crystal; case; functional; remark; E_ads of the unreacted molecule (negative = bound) [eV]; reaction energy with both reactants and products at infinite separation [eV]; energy of the adsorbed products relative to the separated reactants, before desorption [eV]; product desorption energy [eV]
H/Si(001)-(2×1) with unrebonded SB-type steps; "reaction SnCl4(g) + H* → SnCl3* + HCl(g) (exchange with a surface group; the two bonds swap partners) at a surface Si atom at a step's edge, periodic surface cell, 4.73 nm²"; HSE06-D3(BJ)//r2SCAN+rVV10 with a CCSD(T) cluster correction; not checked against measurements; -0.47; -0.15; -0.42; 0.27